According to TASK on r2SCAN geometries, InAs (F-43m) with P on 6.25% of the As sites (1.1×10²¹ cm⁻³) (periodic array of neutral dopants, at the undoped r2SCAN+rVV10 lattice, no spin-orbit coupling) (remark: not checked against measurements) has a root-mean-square matrix element for electron scattering by dopants, multiplied by the cell volume, at wavevector transfer 1.03 Å⁻¹ and 1.19 eV from the band edge of 6 eV Å³.
At the r2SCAN meta-GGA level, Si (Fd-3m) with Ge on 0.781% of the Si sites (3.9×10²⁰ cm⁻³) (periodic array of neutral dopants, at the undoped r2SCAN lattice, no spin-orbit coupling) (remark: not checked against measurements) shows a root-mean-square matrix element for electron scattering by dopants, multiplied by the cell volume, at wavevector transfer 0.58 Å⁻¹ and 0.04 eV from the band edge of 12 eV Å³.
At the r2SCAN meta-GGA level, SiGe (F-43m) at a substitutional Sn doping level of 7.3×10²⁰ cm⁻³ (Ge-site dopant fraction x = 3.12%) (neutral dopants arranged periodically in an ordered alloy, fixed undoped r2SCAN cell, without spin-orbit interaction) (remark: not checked against measurements) shows a root-mean-square matrix element for electron scattering by dopants, multiplied by the cell volume, at wavevector transfer 0.57 Å⁻¹ and 0.04 eV from the band edge of 12 eV Å³.
According to r2SCAN meta-GGA, the P-4m2 phase of Si3Ge with arsenic substituted for 3.12% of its germanium atoms (3.8×10²⁰ dopants per cm³) (neutral dopants arranged periodically in an ordered alloy, fixed undoped r2SCAN cell, without spin-orbit interaction) (remark: not checked against measurements) has a root-mean-square matrix element for electron scattering by dopants, multiplied by the cell volume, at wavevector transfer 0.57 Å⁻¹ and 0.21 eV from the band edge of 29 eV Å³.